Computed values

We ran r2SCAN+U on Cr-jarosite KCr3S2O14H6 and found that its formation energy is -1.76 eV per atom. Measurements on Cu2O (cuprite, Pn-3m) find a formation enthalpy of -168.6 kJ/mol (298 K). We ran HSE on Cu2O (space group I4/mmm) and found that its formation energy is -0.39 eV per atom. We ran r²SCAN on CaSnTeO6 (space group P312) and found that its formation energy is -1.95 eV per atom. As measured, HgI (I4/mmm) has a formation enthalpy of -121.34 kJ/mol for Hg2I2, or -0.3144 eV/atom (298 K). When tetragonal HgI (space group I4/mmm) is calculated with r2SCAN+D4, the formation energy is -0.31 eV per atom. When orthorhombic YBC3 (space group Pbam) is calculated with GGA-PBE, the formation energy is -0.27 eV per atom. We ran r²SCAN on rhombohedral Nd2Li7Te6 (space group R3m) and found that its formation energy is -1.32 eV per atom. When tetragonal Ca4Sb2Te (space group I-42d) is calculated with r2SCAN+rVV10, the formation energy is -1.44 eV per atom. When IrSeI (space group C2/m) is calculated with r2SCAN+rVV10, the formation energy is -0.23 eV per atom.